DFT results

1. diamond-cubic Ge, Ti interstitial defect (Ti_i), at the measured lattice, charge +2, spin 1, about C3v symmetry, nucleus: Ge with 4 Ge at 2.43 to 2.52 Å and 1 Ti at 2.61 Å, 2.61 Å from the atom with the most spin: PBEsol on HSE06 geometries (remark: the isotropic part lacks core polarization) isotropic hyperfine coupling A_iso of the ⁷³Ge nucleus 2.48 MHz, b(⁷³Ge) (hyperfine tensor with A∥ = a + 2b) 0.45 MHz
2. zinc-blende Si0.5Ge0.5, substitutional Hg on the Si site (Hg_Si), an ordered alloy, charge 0, spin 1, about C3v symmetry, nucleus: Ge with 3 Si at 2.37 Å and 1 Hg at 2.49 Å, 4.23 Å from the atom with the most spin: DFT-HSE06 (remark: the ground state is unsure; the isotropic part lacks core polarization) isotropic hyperfine coupling A_iso of the ⁷³Ge nucleus 6.50 MHz, b(⁷³Ge) (hyperfine tensor with A∥ = a + 2b) 0.49 MHz
3. rutile GeO2, substitutional Zn on the Ge site (Zn_Ge), charge -1, spin 1/2, about D2h symmetry, nucleus: Ge with 6 O at 1.87 to 1.92 Å, 3.42 Å from the atom with the most spin, mean of 4 alike: DFT-HSE06 (remark: the isotropic part lacks core polarization) isotropic hyperfine coupling A_iso of the ⁷³Ge nucleus 4.70 MHz, b(⁷³Ge) (hyperfine tensor with A∥ = a + 2b) -0.18 MHz
4. α-quartz SiO2 (P3_221, No. 154), Hf–Ge complex (Hf_Si–Ge_Si), charge -1, spin 1/2, about C1 symmetry, nucleus: Ge with 4 O at 1.79 to 1.96 Å, part of the defect and with the most spin: PBEsol on HSE06 geometries (remark: a lower, rearranged state exists; the isotropic part lacks core polarization) isotropic hyperfine coupling A_iso of the ⁷³Ge nucleus -739 MHz, b(⁷³Ge) (hyperfine tensor with A∥ = a + 2b) -14.5 MHz